Formula	Symmetry	Theory	Result
LaAu2InO4	P-3m1	DFT (PBEsol)	shear modulus (Hill average) 18.53 GPa; Young's modulus (Hill average) 52.68 GPa; elastic constant C11 134.4 GPa; elastic constant C12 76.95 GPa; elastic constant C13 96.66 GPa
CaB2GeO6	R-3	PET-OMat-S (machine-learned potential)	shear modulus (Hill average) 60.02 GPa; Young's modulus (Hill average) 155.2 GPa; elastic constant C11 300.6 GPa; elastic constant C12 92.08 GPa; elastic constant C13 68.71 GPa; elastic constant C33 145.3 GPa